- clean Mo(110) surface, surface Mo atom (bonded to 10 Mo, and to O of the adsorbate; 0.4 Å above the adsorbate-free surface's top heavy atom) beside intact adsorbed MoO2Cl2, coverage 0.89 per nm²: RPBE ΔSCF on r²SCAN+rVV10 geometries (remark: its lab check passed, but had no case like this; partly dissociated, with a bond stretched by over 18%; at best metastable, as a reacted form is lower) binding energy Eb of the molybdenum 3d5/2 level with respect to the Fermi energy after calibration to one experimental line 228.24 eV, Mo 3d5/2 core-level shift with respect to the substrate line 0.34 eV